DFT results

Task: estimate the HSE06 hybrid DFT result for pyrite-type platinum dibismuthide (Pa-3, no. 205).
Answer: calculated band gap 0.0 eV
Experiment gives it a band gap of 0 eV (β, a metal, no gap).

Q: What does r2SCAN meta-GGA give for Cr<sub>2</sub>Ag<sub>6</sub>O<sub>9</sub> (P-3m1, no. 164)?
A: The calculated band gap is 1.0 eV.